Calculated properties

* wurtzite AlN in P63mc, Zn on Al's site next to Zr on Al's site, charge -1, spin 1/2, about Cs symmetry, nucleus: Al with 4 N at 1.82 to 1.90 Å, 3.14 Å from the atom with the most spin, mean of 2 alike: r²SCAN on HSE06 geometries (remark: the isotropic part lacks core polarization) isotropic ²⁷Al hyperfine coupling a 5.62 MHz, axial ²⁷Al hyperfine coupling b (A∥ = a + 2b) 0.94 MHz